Within r2SCAN+D4, a neutral Ga-on-Sb antisite defect (GaSb) (next to 1 Ga and 3 In) in In3Ga3As4Sb2 in Pm (relative to the pure elements, supercell of 24 atoms) (remark: doubtful: it includes the strain energy of another functional's geometry) is found to have a defect formation energy of 1.06 eV.
Within hybrid DFT (HSE06), a neutral Cu vacancy in ZrCuAl2 in P4/mmm (32-atom cell, from the pure elements) (remark: doubtful: it includes the strain energy of another functional's geometry) is found to have a defect formation energy of 1.74 eV.
A neutral Zn-on-Cd antisite defect (ZnCd) (site 1 of 2) in MgCd2Zn3Se6 in Cm (relative to the pure elements, supercell of 36 atoms) was studied in MACE-MPA-0 (machine-learned potential), where its defect formation energy equals -0.19 eV.
A neutral S vacancy (VS) (3-fold site) in GaSeS in P1 (relative to the pure elements, supercell of 36 atoms) was studied in vdW-DF2 (remark: doubtful: it includes the strain energy of another functional's geometry), where its defect formation energy equals 2.20 eV.
Neutral C at an interstitial site (C_i) in MgIn5Se8 in I-4m2 (relative to the pure elements, supercell of 28 atoms) was studied in DFT (r2SCAN), where its defect formation energy equals 3.80 eV.
A neutral C vacancy (Vac_C) (next to 6 Ta) in HfTa2VC3 in R3m (relative to the pure elements, supercell of 28 atoms) was studied in MS1 (remark: doubtful: it includes the strain energy of another functional's geometry), where its defect formation energy equals 0.07 eV.
A neutral Fe vacancy (VFe) (next to 4 Fe and 4 Si) in Fe3Si in P4/mmm (in the iron-rich limit, using a cell of 32 atoms) was studied in DFT (r2SCAN) (remark: doubtful: it includes the strain energy of another functional's geometry), where its defect formation energy equals 0.62 eV.
Within DFT (LDA), a neutral Te vacancy (VTe) (site 2 of 2) in ordered ZnS0.4Se0.2Te0.4 in R3m (relative to the pure elements, supercell of 40 atoms) is found to have a defect formation energy of 2.87 eV.
Neutral Ar at an interstitial site (Ar_i) in Sc3S2 in R-3m (in the scandium-rich limit, using a cell of 35 atoms) was studied in r2SCAN+D3(BJ), where its defect formation energy equals 3.82 eV.
A neutral Cd vacancy (site 3 of 5) in PbCd5S3Se3 in Cm (36-atom cell, from the pure elements) was studied in DFT (PBEsol), where its defect formation energy equals 2.86 eV.
A neutral Al-on-La antisite (next to 4 Ag, 1 Al and 9 La) in La4AgAl in P4/mmm (24-atom cell, from the pure elements) was studied in BEEF-vdW (remark: doubtful: it includes the strain energy of another functional's geometry), where its defect formation energy equals 0.02 eV.
A neutral K vacancy (VK) (site 2 of 2) in K3TiNb2O9 in P-3m1 (relative to the pure elements, supercell of 30 atoms) was studied in rVV10 (remark: doubtful: it includes the strain energy of another functional's geometry), where its defect formation energy equals 4.67 eV.
A neutral Si vacancy (VSi) (site 4 of 4) in Ge7Si4C3 in R3m (relative to the pure elements, supercell of 42 atoms) was studied in PET-OMAD-S (machine-learned potential), where its defect formation energy equals 2.00 eV.
A neutral Au vacancy (VAu) in Sc4AuAg2In in R-3m (relative to the pure elements, supercell of 32 atoms) was studied in hybrid DFT (HSE06) (remark: doubtful: it includes the strain energy of another functional's geometry), where its defect formation energy equals 2.83 eV.
Within DFT (r2SCAN), a neutral Ba vacancy in BaTeSe2 in C2/c (32-atom cell, from the pure elements) is found to have a defect formation energy of 6.09 eV.
Within DFT (PBEsol), a neutral Zn vacancy (VZn) in Pd2NiZn in Fm-3m (relative to the pure elements, supercell of 32 atoms) is found to have a defect formation energy of 2.43 eV.
Within DFT (PBEsol), a neutral Si vacancy (VSi) (site 2 of 2) in Ge7Si2C3 in Cm (relative to the pure elements, supercell of 36 atoms) is found to have a defect formation energy of 1.10 eV.
A neutral Sn-on-Hg antisite defect (SnHg) in Cu2HgSnSe3Te in Cm (relative to the pure elements, supercell of 32 atoms) was studied in PET-OMAD-S (machine-learned potential), where its defect formation energy equals 0.38 eV.
A neutral W vacancy (VW) in ordered W0.5Mo0.5RhCo2 in Amm2 (relative to the pure elements, supercell of 32 atoms) was studied in DFT (r2SCAN), where its defect formation energy equals 3.09 eV.
A neutral La-on-Bi antisite defect (LaBi) (site 1 of 2) in LaBi2AlO6 in R3 (relative to the pure elements, supercell of 30 atoms) was studied in MACE-MPA-0+D3(BJ) (machine-learned potential), where its defect formation energy equals -5.47 eV.
Within hybrid DFT (HSE06), a neutral H interstitial in InAs in P42/mnm (32-atom cell, In-rich) (remark: doubtful: it includes the strain energy of another functional's geometry) is found to have a defect formation energy of 1.61 eV.
Within DFT (PBEsol), a neutral Ir vacancy (site 1 of 2) in Y5Ir4Pd in P4/mmm (40-atom cell, from the pure elements) is found to have a defect formation energy of 1.23 eV.
A neutral Te vacancy (VTe) (site 2 of 4) in MgCd2SeTe2 in Cm (relative to the pure elements, supercell of 36 atoms) was studied in DFT (LDA) (remark: doubtful: it includes the strain energy of another functional's geometry), where its defect formation energy equals 3.27 eV.
Within AM05, a neutral Mn vacancy (VMn) in MnPt5P in P4/mmm (relative to the pure elements, supercell of 28 atoms) (remark: doubtful: it includes the strain energy of another functional's geometry) is found to have a defect formation energy of 2.51 eV.